Simulation summary

Task: estimate the PBEsol+SOC result for Ga_W in Ba₃W₂O₉ (space group No. 167) (1 in 4).
Answer: total magnetic moment per cell 2.997 Bohr magnetons, largest single-site spin moment (m_max) 0.494 Bohr magnetons and largest orbital moment magnitude on any atom 0.002 Bohr magnetons

Task: estimate the DFT (LDA) result for neutral V_As (site 5 of 7) in In₃Al₄As₇ (space group No. 8) (42-atom cell) (remark: doubtful: the moment doesn't fit the electron count, so bands are partly filled on this k-mesh).
Answer: total magnetic moment per cell 0.501 Bohr magnetons and largest single-site spin moment (m_max) 0.110 Bohr magnetons

Q: What does DFT (r2SCAN) give for Co_Mg in antifluorite Mg₂Ge (1 in 32)?
A: The total magnetic moment per cell is 3 Bohr magnetons and the largest single-site spin moment (m_max) is 2.269 Bohr magnetons.

Q: What does DFT (r2SCAN) give for neutral V_Na (site 1 of 2) in Na₂SrSnCl₆ (space group No. 146) (30-atom cell)?
A: The total magnetic moment per cell is 1 Bohr magnetons and the largest single-site spin moment (m_max) is 0.304 Bohr magnetons.